Task: estimate the r²SCAN result for Ga on Zr's site in ZrO2 (P42/nmc).
Answer: off-center displacement of Ga (charge state +1) 0.24 Å